crystal & system & theory & remark & energy difference from the polar Pca2_1 phase, E − E(Pca2_1) [meV per formula unit] \\
\hline
Ba-Mo co-doped m-HfO₂ (P21/c), 3.12 cat% Ba and 3.12 cat% Mo & fully relaxed, single Hf₃₀BaMoO₆₄ SQS & r2SCAN+rVV10 & not checked against measurements & -31.2 \\
P42/nmc tetragonal Hf₀.₇₅Zr₀.₂₅O₂, La on 6.25% of cation sites, compensating O vacancies on 1.56% of O sites & fully relaxed, single Hf₂₃Zr₇La₂O₆₃ SQS & r²SCAN & the same calculation in r2SCAN+rVV10 missed its lab check; the tetragonal cell is distorted, and is tetragonal only on average & 30.2 \\